DFT results

AlHfMn4 [F-43m] was studied in DFT (r2SCAN), where its Hf 5d PDOS at E_F (states/eV/Hf atom) equals 0.46, its Mn 3d PDOS at E_F (states/eV/Mn atom) equals 0.59 and its Al 3p PDOS at E_F (states/eV/Al atom) equals 0.28. Within r²SCAN+rVV10, Tl3Bi3TiS8 [R-3m] is found to have a formation energy relative to the convex hull of 31 meV/atom, a cohesive energy of the solid of 3.62 eV atom⁻¹, a volumetric mass density of 6.36 g cm⁻³ and a formation energy per atom including spin-orbit coupling of -0.577 eV atom⁻¹. Within r²SCAN+U, Ca2CrHfO6 [P21/c] is found to have a Curie point temperature of 37 K, a T_ord (mean field) of 52 K, a Θ_CW of 52 K, a magnon bandwidth of 34 meV, a spin stiffness D of 51 meV Å² and a micromagnetic exchange constant of 0.36 pJ/m. Within DFT (r2SCAN), NiS2Zr [Pnma] is found to have an imaginary part of the interband dielectric function at 0.5 eV of 9.4, an imaginary part of the interband dielectric function at 0.75 eV of 25, an imaginary part of the interband dielectric function at 1 eV of 23, an imaginary part of the interband dielectric function at 1.25 eV of 19, an imaginary part of the interband dielectric function at 1.5 eV of 17 and an imaginary part of the interband dielectric function at 2 eV of 12. Ba3Pt4As4 [Immm] was studied in DFT (r2SCAN), where its L* equals 72, its CIE a* equals -1, its color parameter b* equals 12 and its chroma C* equals 12. Within DFT (r2SCAN), Ti2PtAgAl2 [P-6m2] is found to have a g(E_F) of 0.44 per eV per atom. Within r²SCAN+U+rVV10, Cl4CoLiNa [C2] is found to have an electron density-of-states effective mass of 14 mₑ, an effective conduction band density of states (300 K) of 1.3e+21 cm^-3, an energy offset of the next same-spin conduction band of 0.08 eV, an energy of the opposite-spin conduction band minimum above the CBM of 1.73 eV, an effective mass (holes) of 3.5 mₑ and a hole density-of-states effective mass of 2.6 mₑ. Within DFT (r2SCAN), CuF6Pu [P-1] is found to have a μ_Cu of -0.79 Bohr magnetons and a μ_Pu of 3.45 Bohr magnetons.